Calculated properties

Formula & Space group & Case & Theory & Remark & Result \\
\hline
WO3 & Pbcn & holes & r²SCAN with spin–orbit coupling & - & thermoelectric power at 600 K and a carrier density of 1e+18 cm⁻³ 839 μV K⁻¹; thermoelectric power at 600 K and a carrier density of 1e+19 cm⁻³ 641 μV K⁻¹; thermoelectric power at 600 K and a carrier density of 1e+20 cm⁻³ 443 μV K⁻¹; thermoelectric power at 600 K and a carrier density of 1e+21 cm⁻³ 247 μV K⁻¹ \\
LiNbO3-type O$_{3}$PbZn & - & hole transport & HSE06 with spin–orbit coupling & - & thermoelectric power at 600 K and a carrier density of 1e+18 cm⁻³ 818 μV K⁻¹; thermoelectric power at 600 K and a carrier density of 1e+19 cm⁻³ 620 μV K⁻¹; thermoelectric power at 600 K and a carrier density of 1e+20 cm⁻³ 422 μV K⁻¹; thermoelectric power at 600 K and a carrier density of 1e+21 cm⁻³ 228 μV K⁻¹ \\
Ba$_{3}$O$_{4}$Sn & Pmn2$_{1}$, no. 31 & negative charge carriers (e⁻) & r²SCAN with spin–orbit coupling & - & thermoelectric power at 600 K and a carrier density of 1e+18 cm⁻³ -660 μV K⁻¹; thermoelectric power at 600 K and a carrier density of 1e+19 cm⁻³ -463 μV K⁻¹; thermoelectric power at 600 K and a carrier density of 1e+20 cm⁻³ -272 μV K⁻¹; thermoelectric power at 600 K and a carrier density of 1e+21 cm⁻³ -110 μV K⁻¹ \\
MgSe$_{8}$Zn$_{7}$ & F-43m, no. 216 & hole transport & r²SCAN with spin–orbit coupling & - & thermoelectric power at 600 K and a carrier density of 1e+18 cm⁻³ 615 μV K⁻¹; thermoelectric power at 600 K and a carrier density of 1e+19 cm⁻³ 418 μV K⁻¹; thermoelectric power at 600 K and a carrier density of 1e+20 cm⁻³ 230 μV K⁻¹; thermoelectric power at 600 K and a carrier density of 1e+21 cm⁻³ 91 μV K⁻¹ \\
CsNaSe & P4/nmm, no. 129 & hole transport & r²SCAN with spin–orbit coupling & - & thermoelectric power at 600 K and a carrier density of 1e+18 cm⁻³ 646 μV K⁻¹; thermoelectric power at 600 K and a carrier density of 1e+19 cm⁻³ 449 μV K⁻¹; thermoelectric power at 600 K and a carrier density of 1e+20 cm⁻³ 260 μV K⁻¹; thermoelectric power at 600 K and a carrier density of 1e+21 cm⁻³ 133 μV K⁻¹ \\
Mg$_{3}$Nb$_{2}$O$_{8}$ & Cmce, no. 64 & negative charge carriers (e⁻) & r²SCAN with spin–orbit coupling & - & thermoelectric power at 600 K and a carrier density of 1e+18 cm⁻³ -774 μV K⁻¹; thermoelectric power at 600 K and a carrier density of 1e+19 cm⁻³ -575 μV K⁻¹; thermoelectric power at 600 K and a carrier density of 1e+20 cm⁻³ -378 μV K⁻¹; thermoelectric power at 600 K and a carrier density of 1e+21 cm⁻³ -188 μV K⁻¹ \\
Ca2BiIrO8 & Cmmm & holes & HSE06 with spin–orbit coupling & - & thermoelectric power at 600 K and a carrier density of 1e+18 cm⁻³ 738 μV K⁻¹; thermoelectric power at 600 K and a carrier density of 1e+19 cm⁻³ 539 μV K⁻¹; thermoelectric power at 600 K and a carrier density of 1e+20 cm⁻³ 341 μV K⁻¹; thermoelectric power at 600 K and a carrier density of 1e+21 cm⁻³ 146 μV K⁻¹ \\
ISbSe & Pnma, no. 62 & hole transport & r²SCAN with spin–orbit coupling & The undoped crystal's own electrons and holes change the coefficient by 10 μV/K or more up to 10¹⁸ per cm³ at 900 K, and the second set's often at heavier doping and lower temperature too. Those values hang on the gap, and on giving electrons and holes the same relaxation time. r2SCAN usually makes a gap too narrow. HSE06 gives these bands a gap of 1.81 eV & thermoelectric power at 600 K and a carrier density of 1e+18 cm⁻³ 752 μV K⁻¹; thermoelectric power at 600 K and a carrier density of 1e+19 cm⁻³ 553 μV K⁻¹; thermoelectric power at 600 K and a carrier density of 1e+20 cm⁻³ 355 μV K⁻¹; thermoelectric power at 600 K and a carrier density of 1e+21 cm⁻³ 160 μV K⁻¹ \\
CdSe$_{8}$Zn$_{7}$ & F-43m, no. 216 & hole transport & r²SCAN with spin–orbit coupling & - & thermoelectric power at 600 K and a carrier density of 1e+18 cm⁻³ 613 μV K⁻¹; thermoelectric power at 600 K and a carrier density of 1e+19 cm⁻³ 416 μV K⁻¹; thermoelectric power at 600 K and a carrier density of 1e+20 cm⁻³ 227 μV K⁻¹; thermoelectric power at 600 K and a carrier density of 1e+21 cm⁻³ 89 μV K⁻¹ \\
CaLaBiTe & R3m & electrons & r²SCAN with spin–orbit coupling & The undoped crystal's own electrons and holes change the coefficient by 10 μV/K or more up to 10¹⁸ per cm³ at 300 K, up to 10¹⁹ at 600 K and up to 10²⁰ at 900 K, and the second set's often at heavier doping and lower temperature too. Those values hang on the gap, and on giving electrons and holes the same relaxation time. r2SCAN usually makes a gap too narrow. HSE06 gives these bands a gap of 0.14 eV & thermoelectric power at 600 K and a carrier density of 1e+18 cm⁻³ -117 μV K⁻¹; thermoelectric power at 600 K and a carrier density of 1e+19 cm⁻³ -189 μV K⁻¹; thermoelectric power at 600 K and a carrier density of 1e+20 cm⁻³ -176 μV K⁻¹; thermoelectric power at 600 K and a carrier density of 1e+21 cm⁻³ -56 μV K⁻¹ \\
Mo$_{3}$Se$_{6}$Te$_{2}$W & P3m1, no. 156 & hole transport & r²SCAN with spin–orbit coupling & The undoped crystal's own electrons and holes change the coefficient by 10 μV/K or more up to 10¹⁸ per cm³ at 600 K and up to 10²⁰ at 900 K, and the second set's often at heavier doping and lower temperature too. Those values, of which some even have their sign reversed, hang on the gap, and on giving electrons and holes the same relaxation time. r2SCAN usually makes a gap too narrow. HSE06 gives these bands a gap of 0.83 eV & thermoelectric power at 600 K and a carrier density of 1e+18 cm⁻³ 262 μV K⁻¹; thermoelectric power at 600 K and a carrier density of 1e+19 cm⁻³ 430 μV K⁻¹; thermoelectric power at 600 K and a carrier density of 1e+20 cm⁻³ 241 μV K⁻¹; thermoelectric power at 600 K and a carrier density of 1e+21 cm⁻³ 67 μV K⁻¹ \\
O$_{3}$SbY$_{3}$ & C2/m, no. 12 & negative charge carriers (e⁻) & r²SCAN with spin–orbit coupling & The undoped crystal's own electrons and holes change the coefficient by 10 μV/K or more up to 10¹⁹ per cm³ at 600 K and up to 10²⁰ at 900 K, and the second set's often at heavier doping and lower temperature too. Those values, of which some even have their sign reversed, hang on the gap, and on giving electrons and holes the same relaxation time. r2SCAN usually makes a gap too narrow. HSE06 gives these bands a gap of 0.95 eV & thermoelectric power at 600 K and a carrier density of 1e+18 cm⁻³ 96 μV K⁻¹; thermoelectric power at 600 K and a carrier density of 1e+19 cm⁻³ -531 μV K⁻¹; thermoelectric power at 600 K and a carrier density of 1e+20 cm⁻³ -356 μV K⁻¹; thermoelectric power at 600 K and a carrier density of 1e+21 cm⁻³ -154 μV K⁻¹ \\
AsGaInP & R3m, no. 160 & negative charge carriers (e⁻) & HSE06 with spin–orbit coupling & - & thermoelectric power at 600 K and a carrier density of 1e+18 cm⁻³ -283 μV K⁻¹; thermoelectric power at 600 K and a carrier density of 1e+19 cm⁻³ -123 μV K⁻¹; thermoelectric power at 600 K and a carrier density of 1e+20 cm⁻³ -62 μV K⁻¹ \\
O$_{6}$Re$_{2}$Sb & C2/c, no. 15 & hole transport & r²SCAN with spin–orbit coupling & The undoped crystal's own electrons and holes change the coefficient by 10 μV/K or more up to 10²¹ per cm³ at 300 K, up to 10²¹ at 600 K and up to 10²¹ at 900 K, and the second set's often at heavier doping and lower temperature too. Those values, of which some even have their sign reversed, hang on the overlap, and on giving electrons and holes the same relaxation time. r2SCAN can close a real gap. HSE06 gives these bands no gap & thermoelectric power at 600 K and a carrier density of 1e+18 cm⁻³ -14 μV K⁻¹; thermoelectric power at 600 K and a carrier density of 1e+19 cm⁻³ -14 μV K⁻¹; thermoelectric power at 600 K and a carrier density of 1e+20 cm⁻³ -15 μV K⁻¹; thermoelectric power at 600 K and a carrier density of 1e+21 cm⁻³ -23 μV K⁻¹ \\
KHSeO3 & P-1 & electrons & HSE06 with spin–orbit coupling & - & thermoelectric power at 600 K and a carrier density of 1e+18 cm⁻³ -698 μV K⁻¹; thermoelectric power at 600 K and a carrier density of 1e+19 cm⁻³ -499 μV K⁻¹; thermoelectric power at 600 K and a carrier density of 1e+20 cm⁻³ -304 μV K⁻¹; thermoelectric power at 600 K and a carrier density of 1e+21 cm⁻³ -128 μV K⁻¹ \\
Be$_{3}$O$_{4}$Zn & I-42m, no. 121 & negative charge carriers (e⁻) & r²SCAN with spin–orbit coupling & - & thermoelectric power at 600 K and a carrier density of 1e+18 cm⁻³ -481 μV K⁻¹; thermoelectric power at 600 K and a carrier density of 1e+19 cm⁻³ -286 μV K⁻¹; thermoelectric power at 600 K and a carrier density of 1e+20 cm⁻³ -115 μV K⁻¹ \\
CeO$_{4}$Sr$_{2}$ & Pbam, no. 55 & negative charge carriers (e⁻) & HSE06 with spin–orbit coupling & The electrons are so heavy that they may hop rather than move in bands, which the calculation assumes & thermoelectric power at 600 K and a carrier density of 1e+18 cm⁻³ -816 μV K⁻¹; thermoelectric power at 600 K and a carrier density of 1e+19 cm⁻³ -618 μV K⁻¹; thermoelectric power at 600 K and a carrier density of 1e+20 cm⁻³ -419 μV K⁻¹; thermoelectric power at 600 K and a carrier density of 1e+21 cm⁻³ -220 μV K⁻¹ \\
Bi$_{2}$S$_{3}$ & R-3m, no. 166 & hole transport & r²SCAN with spin–orbit coupling & The undoped crystal's own electrons and holes change the coefficient by 10 μV/K or more up to 10¹⁹ per cm³ at 600 K and up to 10²⁰ at 900 K, and the second set's often at heavier doping and lower temperature too. Those values, of which some even have their sign reversed, hang on the gap, and on giving electrons and holes the same relaxation time. r2SCAN usually makes a gap too narrow. HSE06 gives these bands a gap of 0.61 eV & thermoelectric power at 600 K and a carrier density of 1e+18 cm⁻³ 136 μV K⁻¹; thermoelectric power at 600 K and a carrier density of 1e+19 cm⁻³ 460 μV K⁻¹; thermoelectric power at 600 K and a carrier density of 1e+20 cm⁻³ 295 μV K⁻¹; thermoelectric power at 600 K and a carrier density of 1e+21 cm⁻³ 135 μV K⁻¹ \\
AsCaNSr$_{2}$ & Imma, no. 74 & negative charge carriers (e⁻) & HSE06 with spin–orbit coupling & - & thermoelectric power at 600 K and a carrier density of 1e+18 cm⁻³ -407 μV K⁻¹; thermoelectric power at 600 K and a carrier density of 1e+19 cm⁻³ -218 μV K⁻¹; thermoelectric power at 600 K and a carrier density of 1e+20 cm⁻³ -82 μV K⁻¹ \\
Ba2HfS4 & I4/mmm & holes & HSE06 with spin–orbit coupling & - & thermoelectric power at 600 K and a carrier density of 1e+18 cm⁻³ 724 μV K⁻¹; thermoelectric power at 600 K and a carrier density of 1e+19 cm⁻³ 526 μV K⁻¹; thermoelectric power at 600 K and a carrier density of 1e+20 cm⁻³ 332 μV K⁻¹; thermoelectric power at 600 K and a carrier density of 1e+21 cm⁻³ 161 μV K⁻¹ \\
As$_{2}$BCs$_{3}$ & C2/c, no. 15 & hole transport & HSE06 with spin–orbit coupling & - & thermoelectric power at 600 K and a carrier density of 1e+18 cm⁻³ 745 μV K⁻¹; thermoelectric power at 600 K and a carrier density of 1e+19 cm⁻³ 547 μV K⁻¹; thermoelectric power at 600 K and a carrier density of 1e+20 cm⁻³ 348 μV K⁻¹; thermoelectric power at 600 K and a carrier density of 1e+21 cm⁻³ 151 μV K⁻¹ \\
BaZrV2O8 & P-3m1 & holes & HSE06 with spin–orbit coupling & - & thermoelectric power at 600 K and a carrier density of 1e+18 cm⁻³ 716 μV K⁻¹; thermoelectric power at 600 K and a carrier density of 1e+19 cm⁻³ 517 μV K⁻¹; thermoelectric power at 600 K and a carrier density of 1e+20 cm⁻³ 321 μV K⁻¹; thermoelectric power at 600 K and a carrier density of 1e+21 cm⁻³ 152 μV K⁻¹ \\
BaF$_{6}$Sn$_{2}$ & C2/c, no. 15 & hole transport & r²SCAN with spin–orbit coupling & - & thermoelectric power at 600 K and a carrier density of 1e+18 cm⁻³ 756 μV K⁻¹; thermoelectric power at 600 K and a carrier density of 1e+19 cm⁻³ 558 μV K⁻¹; thermoelectric power at 600 K and a carrier density of 1e+20 cm⁻³ 359 μV K⁻¹; thermoelectric power at 600 K and a carrier density of 1e+21 cm⁻³ 164 μV K⁻¹ \\
Ba$_{2}$N$_{4}$TiZr & P4mm, no. 99 & negative charge carriers (e⁻) & HSE06 with spin–orbit coupling & - & thermoelectric power at 600 K and a carrier density of 1e+18 cm⁻³ -524 μV K⁻¹; thermoelectric power at 600 K and a carrier density of 1e+19 cm⁻³ -326 μV K⁻¹; thermoelectric power at 600 K and a carrier density of 1e+20 cm⁻³ -132 μV K⁻¹ \\
Ga2GeO5 & Cmcm & holes & HSE06 with spin–orbit coupling & - & thermoelectric power at 600 K and a carrier density of 1e+18 cm⁻³ 747 μV K⁻¹; thermoelectric power at 600 K and a carrier density of 1e+19 cm⁻³ 549 μV K⁻¹; thermoelectric power at 600 K and a carrier density of 1e+20 cm⁻³ 352 μV K⁻¹; thermoelectric power at 600 K and a carrier density of 1e+21 cm⁻³ 171 μV K⁻¹ \\
Ca$_{3}$N$_{3}$V & Cmcm, no. 63 & negative charge carriers (e⁻) & r²SCAN with spin–orbit coupling & The undoped crystal's own electrons and holes change the coefficient by 10 μV/K or more up to 10¹⁹ per cm³ at 900 K, and the second set's often at heavier doping and lower temperature too. Those values hang on the gap, and on giving electrons and holes the same relaxation time. r2SCAN usually makes a gap too narrow. HSE06 gives these bands a gap of 1.89 eV & thermoelectric power at 600 K and a carrier density of 1e+18 cm⁻³ -674 μV K⁻¹; thermoelectric power at 600 K and a carrier density of 1e+19 cm⁻³ -477 μV K⁻¹; thermoelectric power at 600 K and a carrier density of 1e+20 cm⁻³ -286 μV K⁻¹; thermoelectric power at 600 K and a carrier density of 1e+21 cm⁻³ -140 μV K⁻¹ \\
brownmillerite Sr2In2O5 & Ima2 & electrons & r²SCAN with spin–orbit coupling & - & thermoelectric power at 600 K and a carrier density of 1e+18 cm⁻³ -440 μV K⁻¹; thermoelectric power at 600 K and a carrier density of 1e+19 cm⁻³ -247 μV K⁻¹; thermoelectric power at 600 K and a carrier density of 1e+20 cm⁻³ -90 μV K⁻¹ \\
Cu$_{2}$GeS$_{4}$Sr & P3$_{2}$21, no. 154 & negative charge carriers (e⁻) & HSE06 with spin–orbit coupling & - & thermoelectric power at 600 K and a carrier density of 1e+18 cm⁻³ -601 μV K⁻¹; thermoelectric power at 600 K and a carrier density of 1e+19 cm⁻³ -403 μV K⁻¹; thermoelectric power at 600 K and a carrier density of 1e+20 cm⁻³ -213 μV K⁻¹; thermoelectric power at 600 K and a carrier density of 1e+21 cm⁻³ -66 μV K⁻¹ \\
wolframite-type ScTaO4 & P2/c & holes & HSE06 with spin–orbit coupling & - & thermoelectric power at 600 K and a carrier density of 1e+18 cm⁻³ 837 μV K⁻¹; thermoelectric power at 600 K and a carrier density of 1e+19 cm⁻³ 639 μV K⁻¹; thermoelectric power at 600 K and a carrier density of 1e+20 cm⁻³ 441 μV K⁻¹; thermoelectric power at 600 K and a carrier density of 1e+21 cm⁻³ 250 μV K⁻¹ \\
Ag$_{4}$Ge$_{2}$HgS$_{7}$ & Cc, no. 9 & negative charge carriers (e⁻) & r²SCAN with spin–orbit coupling & - & thermoelectric power at 600 K and a carrier density of 1e+18 cm⁻³ -362 μV K⁻¹; thermoelectric power at 600 K and a carrier density of 1e+19 cm⁻³ -179 μV K⁻¹; thermoelectric power at 600 K and a carrier density of 1e+20 cm⁻³ -59 μV K⁻¹ \\
O$_{4}$SrY$_{2}$ & Cmcm, no. 63 & negative charge carriers (e⁻) & r²SCAN with spin–orbit coupling & - & thermoelectric power at 600 K and a carrier density of 1e+18 cm⁻³ -554 μV K⁻¹; thermoelectric power at 600 K and a carrier density of 1e+19 cm⁻³ -357 μV K⁻¹; thermoelectric power at 600 K and a carrier density of 1e+20 cm⁻³ -171 μV K⁻¹; thermoelectric power at 600 K and a carrier density of 1e+21 cm⁻³ -50 μV K⁻¹ \\
BaZnOTe & P63mc & electrons & HSE06 with spin–orbit coupling & - & thermoelectric power at 600 K and a carrier density of 1e+18 cm⁻³ -469 μV K⁻¹; thermoelectric power at 600 K and a carrier density of 1e+19 cm⁻³ -287 μV K⁻¹; thermoelectric power at 600 K and a carrier density of 1e+20 cm⁻³ -172 μV K⁻¹; thermoelectric power at 600 K and a carrier density of 1e+21 cm⁻³ -67 μV K⁻¹ \\